[r2SCAN meta-GGA] Li₃MoO₃Cl₃ (R3): formation energy per atom = -1.98 eV/atom
[r2SCAN meta-GGA] lithium rhodium selenide (LiRhSe₂) (P3̄m1): formation energy per atom = -0.88 eV/atom
[SevenNet-l3i5 (machine-learned potential)] Cd-Pb compound Cd₈Pb (I4/mmm): formation energy per atom = 0.03 eV/atom
[MACE-MPA-0 (machine-learned potential)] BiSbS₃ (C2/m) (remark: doubtful: it includes the strain energy of another functional's geometry): formation energy per atom = -0.25 eV/atom
[SCAN+rVV10] MgYIr4 (F-43m): formation energy per atom = -0.67 eV/atom
[r2SCAN meta-GGA] Al₅N₃Sb₂ (I4/mmm): formation energy per atom = -0.42 eV/atom
[DFT (PBEsol)] Au-Al compound Au₅Al₃ (P4/mmm): formation energy per atom = -0.36 eV/atom
[rVV10] Mg3CdHf4Ni6 (Pm): formation energy per atom = -0.21 eV/atom
[MS1] magnesium zinc sulfide (Mg₂Zn₅S₇) (R3m) (remark: doubtful: it includes the strain energy of another functional's geometry): formation energy per atom = -1.01 eV/atom
[r2SCAN meta-GGA] lithium strontium selenide (Li₂SrSe₂) (P3̄m1): formation energy per atom = -1.79 eV/atom
[MACE-MPA-0 (machine-learned potential)] Ti-Cu compound Ti₄Cu₃ (I4/mmm): formation energy per atom = -0.12 eV/atom
[r2SCAN meta-GGA] In4BAs4Sb (R3m): formation energy per atom = -0.04 eV/atom
[HSE06 hybrid DFT] chromium arsenide (CrAs₂) (Cmc2₁) (remark: doubtful: it includes the strain energy of another functional's geometry): formation energy per atom = 0.18 eV/atom
[rSCAN] HfZrLiCuSn4 (Pmm2) (remark: doubtful: it includes the strain energy of another functional's geometry): formation energy per atom = -0.31 eV/atom
[SevenNet-0 (machine-learned potential)] platinum silicide (Pt₂Si₃) (P3̄m1): formation energy per atom = -0.42 eV/atom
[HSE06 hybrid DFT] Ni-Ag-In compound NiAg₅In₄ (C2/m): formation energy per atom = 0.01 eV/atom
[r2SCAN+D3(BJ)] H₃PO₄ (Cm): formation energy per atom = -1.63 eV/atom; vs observed: H3PO4 (monoclinic, P21/c): formation enthalpy = -1279 kJ/mol, or -1.657 eV/atom
[rVV10] Nb₂Re₂STe₇ (P3m1): formation energy per atom = -0.15 eV/atom
[HSE06 hybrid DFT] yttrium hafnium titanium oxide (Y₄Hf₃Ti₃O₁₈) (Cm) (remark: doubtful: it includes the strain energy of another functional's geometry): formation energy per atom = -3.51 eV/atom
[DFT-LDA] N-Nb₂O₅ (remark: doubtful: it includes the strain energy of another functional's geometry): formation energy per atom = -3.04 eV/atom; vs observed: Nb2O5 (phase not stated): formation enthalpy = -1901 kJ/mol (298 K)
[LAK] Mn-Pt-In compound Mn₂PtIn₃ (P4/mmm) (remark: doubtful: it includes the strain energy of another functional's geometry): formation energy per atom = -0.10 eV/atom
[SevenNet-0 (machine-learned potential)] lutetium indium oxide (Lu₃InO₆) (R3̄): formation energy per atom = -3.18 eV/atom
[DFT (PBEsol)] Cs₃AsO₂S₂ (Imm2): formation energy per atom = -1.28 eV/atom
[MS-PBEl] Ta-Au compound TaAu₃ (Fm3̄m) (remark: doubtful: it includes the strain energy of another functional's geometry): formation energy per atom = -0.04 eV/atom